{"compound": "La-Pt-Pd-Ga compound LaPtPd2Ga2", "space_group": "Cmmm, No. 65", "system": "under biaxial strain of -1.2% in the (010) plane", "method": "r2SCAN meta-GGA", "maximum distance from Ga to its first-shell neighbors [Å]": 2.571, "strain perpendicular to the (010) plane [%]": 0.995}
{"compound": "Ni-Ag-Sn compound NiAgSn2", "space_group": "P21/m, No. 11", "method": "HSE12s", "calculated bandgap [eV]": 0.00}
{"compound": "Zn-Os-Pd compound ZnOsPd6", "space_group": "P4/mmm, No. 123", "method": "PBEsol+DMFT", "long-time d-shell moment in the paramagnet (maximum over sites) [Bohr magnetons]": 0.042, "largest unscreened (instantaneous) d-shell local moment [Bohr magnetons]": 0.774, "mass enhancement m*/m": 1.035}
{"compound": "Mo-Fe compound Mo3Fe", "space_group": "Pm-3n, No. 223", "method": "BEEF-vdW", "bulk modulus K [GPa]": 231}
{"compound": "scandium silver vanadium telluride (Sc3Ag3VTe8)", "space_group": "R-3m, No. 166", "system": "1.5 GPa", "method": "DFT (PBEsol)", "a-axis lattice constant [Å]": 7.897, "cell length c [Å]": 21.31, "mass per unit volume [g/cm³]": 6.623, "average nearest-neighbor distance ⟨dNN⟩ [Å]": 2.826, "minimum distance from Ag to its nearest neighbors [Å]": 2.907, "maximum distance from Ag to its first-shell neighbors [Å]": 2.917}
{"compound": "C4H12CdI2N4Se4", "space_group": "Fdd2", "method": "r2SCAN+D3(BJ)", "directionally averaged hole effective mass (harmonic mean) [m_0]": 2.097}
{"compound": "MgZn3Se4", "space_group": "P-43m", "method": "TASK", "calculated bandgap [eV]": 3.13}
{"compound": "Na3Ba3Sb2Bi", "space_group": "P-62m, No. 189", "system": "+3.6% shear, axes [11-20] and [0001]", "method": "r2SCAN meta-GGA", "directionally averaged hole effective mass (harmonic mean) [m_0]": 0.286, "E_strain [meV/atom]": 3.427, "shear stress τ [GPa]": 0.845}
{"compound": "Cu5Co2Ni5", "space_group": "C2/m", "method": "r2SCAN meta-GGA", "magnetic moment per atom [μB per atom]": 0.54}
{"compound": "ZnHg4S2Se3", "space_group": "I-4m2, No. 119", "method": "SevenNet-l3i5 (machine-learned potential)", "heat of formation [eV per atom]": -0.29}
{"compound": "VAg8", "space_group": "I4/mmm", "system": "spins ferromagnetic", "method": "r2SCAN meta-GGA", "mean density of states in a window of roughly ±0.4 eV centred on EF [states/eV per atom]": 0.483, "spin polarization near the Fermi level [%]": 38.83, "maximum atom-resolved spin moment [Bohr magnetons]": 2.737}
{"compound": "terbium manganese antimonide (TbMnSb2)", "space_group": "P4/nmm, No. 129", "system": "under biaxial strain of +2.4% in the (001) plane", "method": "PET-OMat-S (machine-learned potential)", "E_strain [meV/atom]": 9.985, "mean in-plane stress σ∥ (positive = tensile) [GPa]": 2.572}
{"compound": "Fe-Ni compound Fe3Ni", "space_group": "Immm, No. 71", "system": "2 GPa", "method": "EAM (force field)", "cell volume per atom [A^3/atom]": 11.5}
{"compound": "gold gallium fluoride (AuGaF5)", "space_group": "P4/n, No. 85", "method": "r2SCAN+D3(BJ)", "remark": "doubtful: a missing or small moment may come from starting with too little spin, or none", "calculated bandgap [eV]": 0.00}
{"compound": "Ni2VTaO6", "space_group": "R3", "method": "HSE12", "magnetic moment per atom [μB per atom]": 0.20}
{"compound": "Al6SbAs5", "space_group": "R3, No. 146", "method": "MACE-MPA-0 (machine-learned potential)", "bulk modulus K [GPa]": 76}